{"compound": "ThTeO₄", "space_group": "Pca2₁, No. 29", "method": "r2SCAN+rVV10", "ΔHf [eV/atom]": -2.67}